Q: What does PBEsol on r2SCAN+rVV10 geometries give for a free-standing ZrO2 slab (parent phase: polar orthorhombic Pca21, orientation: (010), cation layers: 6) (without surface passivation, polar axis along [001]) (remark: not checked against measurements)?
A: The surface energy (mean of both faces) is 1.71 J/m2, the energy relative to the bulk monoclinic (P21/c) phase is 529.0 meV per cation, the energy of the crystal that it was cut from relative to the bulk monoclinic (P21/c) phase is 52.3 meV per cation and the magnitude of the difference between its faces' vacuum levels is 0.00 eV.

Task: estimate the LDA on r2SCAN+rVV10 geometries result for a free-standing (-111) film of 5 cation layers cut from monoclinic (P21/c) HfO2 (with 2 × (O replaced by 2 F) on each face per 44 Å² cell) (remark: not checked against measurements).
Answer: surface energy (mean of both faces, relative to the crystal and free HF and H2O at 0 K) -0.19 J/m2, energy relative to the bulk monoclinic (P21/c) phase and free HF and H2O at 0 K -52.8 meV per cation, energy change from the bare film (per O replaced by 2 F, taking up HF and giving off H2O, negative if favorable) -2.162 eV and magnitude of the difference between its faces' vacuum levels 0.00 eV

Q: What does optB88-vdW//rev-vdW-DF2 give for the (210) facet of cubic cobalt monosilicide in No. 198 (outer planes as cut: CoSi/CoSi/CoSi/Si at depths of 0.0/1.4/1.6/1.7 Å) (remark: not checked against measurements)?
A: The surface energy is 2.66 J/m2.

Q: What does PBEsol on r2SCAN+rVV10 geometries give for a free-standing (-101) slab of monoclinic (P21/c) Hf0.5Zr0.5O2 with 5 cation layers (bare, with alternating planes of hafnium and zirconium) (remark: not checked against measurements)?
A: The surface energy (mean of both faces) is 1.43 J/m2, the energy relative to the bulk monoclinic (P21/c) phase is 624.4 meV per cation and the magnitude of the difference between its faces' vacuum levels is 0.05 eV.

Q: What does LDA on r2SCAN+rVV10 geometries give for a (100) slab in vacuum with 8 cation layers cleaved from bulk α-PbO2-type TiO2 (space group Pbcn) (4.5 x 5.5 x 4.9 Å reference cell for hkl, uncovered surfaces) (remark: not checked against measurements)?
A: The surface energy (mean of both faces) is 1.51 J/m2 and the magnitude of the difference between its faces' vacuum levels is 0.01 eV.

Q: What does r2SCAN+rVV10 give for a free-standing (0001)-cut membrane of corundum-structured Al2O3 (R-3c) comprising 8 cationic layers (indexed with a = 4.8 Å, b = 4.8 Å, c = 13.0 Å, coverage of 1 HF per 20 Å² on each surface) (remark: not checked against measurements)?
A: The surface energy (mean of both faces, relative to the crystal and free HF at 0 K) is 0.29 J/m2, the energy relative to the bulk α (corundum, R-3c) phase and free HF at 0 K is 44.4 meV per cation and the energy change from the bare film (per HF taken up, negative if favorable) is -2.267 eV.

Task: estimate the PBEsol result for the (4 4 -1)-oriented surface of cubic ruthenium aluminide in No. 221 (unreconstructed, vicinal to (110), most stable step-edge termination (PBEsol, mid-range chemical potentials), lowest-coordinated atom 7-fold Al, excess of 0.5 Al atoms per period relative to bulk plus terraces) (remark: not checked against measurements).
Answer: surface energy (chemical potentials midway between the pure elements' limits) 2.54 J/m2

Task: estimate the one-shot HSE06 on r2SCAN+rVV10 orbitals and geometries result for a free-standing (001)-cut membrane of rutile-structured GeO2 (P42/mnm) comprising 7 cationic layers (zero adsorbate coverage) (remark: not checked against measurements).
Answer: surface energy (mean of both faces) 2.23 J/m2 and energy relative to the bulk rutile (P42/mnm) phase 770.9 meV per cation

Task: estimate the r2SCAN+rVV10//rev-vdW-DF2 result for the (211) surface of Mo3Al in Pm-3n (outer planes as cut: Al2Mo2/Mo2/Mo2/Al2Mo2 at depths of 0.0/0.5/1.5/2.0 Å) (remark: not checked against measurements).
Answer: surface energy (at mid-range chemical potentials) 3.51 J/m2